{"compound": "Ge6Sn2Se7Te", "space_group": "#6", "system": "under biaxial strain of +3% in the (001) plane", "method": "PBE", "remark": "doubtful: the gap is so narrow that the bands may be crossed or inverted", "calculated direct band gap [eV]": 0.164}
{"compound": "ordered MoS0.25Se1.75", "space_group": "#8", "system": "-1.6% uniaxial strain parallel to [010]", "method": "GFN1-xTB (tight binding)", "remark": "doubtful: it relaxed to a cell whose proportions differ from the given one's by over 8%", "calculated direct band gap [eV]": 1.148}